CaRe3(OH)3S4·3H2O in P-3; r2SCAN+rVV10; upper limit of the phonon spectrum 3652 cm-1; DOS-weighted average phonon frequency ω_av 835 cm-1; Θ_D from the first moment of the phonon DOS 1603 K; largest gap in the vibrational density of states (VDOS) 1478 cm-1; E_ZPE 155.4 meV/atom; specific heat c_v at 298 K 0.426 J/g·K
NaGaSi2O6 in C2/c; r2SCAN; upper limit of the phonon spectrum 1168 cm-1; frequency of the uppermost LO branch as q → 0 1168 cm-1; DOS-weighted average phonon frequency ω_av 477 cm-1; Θ_D from the first moment of the phonon DOS 916 K; largest gap in the vibrational density of states (VDOS) 75 cm-1; E_ZPE 88.8 meV/atom
ZnInGaSeS3 in P1; r2SCAN; upper limit of the phonon spectrum 369 cm-1; frequency of the uppermost LO branch as q → 0 369 cm-1; DOS-weighted average phonon frequency ω_av 197 cm-1; Θ_D from the first moment of the phonon DOS 377 K; largest gap in the vibrational density of states (VDOS) 30 cm-1; E_ZPE 36.6 meV/atom
ordered Ba0.25Sr0.25Ca0.5Te in P2/m; r2SCAN+rVV10; upper limit of the phonon spectrum 213 cm-1; frequency of the uppermost LO branch as q → 0 213 cm-1; DOS-weighted average phonon frequency ω_av 107 cm-1; Θ_D from the first moment of the phonon DOS 205 K; largest gap in the vibrational density of states (VDOS) 0 cm-1; E_ZPE 19.8 meV/atom
EuPS3 in P2_1/c; r2SCAN; upper limit of the phonon spectrum 613 cm-1; frequency of the uppermost LO branch as q → 0 613 cm-1; DOS-weighted average phonon frequency ω_av 240 cm-1; Θ_D from the first moment of the phonon DOS 460 K; largest gap in the vibrational density of states (VDOS) 104 cm-1; E_ZPE 44.6 meV/atom
ScFe6Ga6 in Immm; r2SCAN; upper limit of the phonon spectrum 322 cm-1; DOS-weighted average phonon frequency ω_av 193 cm-1; Θ_D from the first moment of the phonon DOS 370 K; largest gap in the vibrational density of states (VDOS) 0 cm-1; E_ZPE 35.9 meV/atom; specific heat c_v at 298 K 0.375 J/g·K
ordered BeSiAs0.5P1.5 in C2; r2SCAN; upper limit of the phonon spectrum 606 cm-1; frequency of the uppermost LO branch as q → 0 606 cm-1; DOS-weighted average phonon frequency ω_av 362 cm-1; Θ_D from the first moment of the phonon DOS 694 K; largest gap in the vibrational density of states (VDOS) 59 cm-1; E_ZPE 67.2 meV/atom
MgNi3F8 in R-3m; r2SCAN+U+rVV10; upper limit of the phonon spectrum 552 cm-1; frequency of the uppermost LO branch as q → 0 552 cm-1; DOS-weighted average phonon frequency ω_av 305 cm-1; Θ_D from the first moment of the phonon DOS 586 K; largest gap in the vibrational density of states (VDOS) 0 cm-1; E_ZPE 56.8 meV/atom